DFT results

VGeSb, (100) slab, ~7 Å thick, indexed on the ordered crystal's axes / DFT-r2SCAN / electron work function 4.36 eV
ZnIr₅Nb₄(110) surface in P4/mmm, 8.1-Å-thick slab / DFT-PBEsol / electron work function 4.65 eV
GaV₂C MAX phase(101̄0) surface, 5.0-Å-thick slab / DFT-HSE06 / electron work function 4.54 eV
Ru2Al3 in I4/mmm, (110) surface, 8.7 Å film / DFT-HSE06 / electron work function 4.56 eV